DFT results

At the HSE06 hybrid DFT level, HgCu₂SiSeTe₃ (space group Cm, #8) shows a volume of 27 Å³ per atom.